Simulation summary

1. SiAsS (space group P-1): GLLB-SC mean electron effective mass 0.60 m_e
2. Hg2Zn2Se3Te (space group R3m): HSE06 hybrid DFT mean electron effective mass 0.06 m_e
3. Zn2MgSeTe2 (space group P3m1): r2SCAN meta-GGA mean electron effective mass 0.14 m_e
4. CdSb2PbO6 (space group R3): r2SCAN+rVV10 mean electron effective mass 1.21 m_e
5. Sr3BrCl5 (space group Amm2): r2SCAN meta-GGA mean electron effective mass 0.60 m_e
6. CaNaAsO4 (space group I-4): DFT-LDA mean electron effective mass 0.51 m_e
7. CsYO2 (space group R-3m): GGA-PBEsol mean electron effective mass 0.45 m_e
8. KRbCs2F4 (space group P2/m): HSE12s mean electron effective mass 0.45 m_e
9. Pt2K4Se3S (space group C2): r2SCAN meta-GGA mean electron effective mass 0.60 m_e
10. CaCdZn3Se5 (space group Imm2): AM05 mean electron effective mass 0.14 m_e
11. La2OS2 (space group Ibam): GGA-PBEsol mean electron effective mass 0.43 m_e
12. AuSr2O2Cl (space group R-3m): r2SCAN meta-GGA mean electron effective mass 0.64 m_e
13. ScLiTe2 (space group P-3m1): GGA-PBEsol mean electron effective mass 0.47 m_e
14. ordered InSe0.5S0.5 (space group R3m): SCAN+rVV10 mean electron effective mass 0.30 m_e
15. RbYSnBr6 (space group P312): GGA-PBEsol mean electron effective mass 1.50 m_e
16. CaCdSe2 (space group R-3m): GLLB-SC mean electron effective mass 0.17 m_e